Zn3BeTe4 (1 0 0) surface (No. 121), slab thickness = 14.9 Å | SevenNet-0+D3(BJ) (machine-learned potential) | surface formation energy 0.89 J/m2
Ga2Cu2NiPdZr2 (No. 115), Zn_Ga defect, 1 out of 8 | HSE06 | ΔE_sub 0.78 eV
silver indium diselenide (11-20) surface (No. 160), slab thickness = 4.3 Å | r²SCAN | conduction band minimum below the vacuum level 3.89 eV
Al3Ga2PdMg3 (10-10) surface (No. 189), slab thickness = 17.8 Å | HSE06 | N(E) within ~0.2 eV of EF 0.301 states/eV per atom